Calculated properties

ScFrSe2 (P6_3/mmc, No. 194) by PET-MAD-S 1.6 (machine-learned potential) → bulk modulus B 40 GPa
PtAgMo (I4mm, No. 107) by DFT-PBEsol → bulk modulus B 210 GPa
Al4S4IClBr2 (P1, No. 1) by rVV10 → bulk modulus B 17 GPa
MgZn2SeTe2 (P3m1) by DFT-PBEsol → bulk modulus B 48 GPa